anion-substituted WZ Zn₀.₆₇Mg₀.₃₃O ([Se] = 2.08% of anions), cell and ions relaxed to zero stress, single Zn₃₂Mg₁₆O₄₇Se SQS cell by r2SCAN+rVV10 -> (Z*11 + Z*22)/2 of Se, mean, with axis 3 along c -1.29 e, Z*33(Se), mean, with axis 3 along c -1.46 e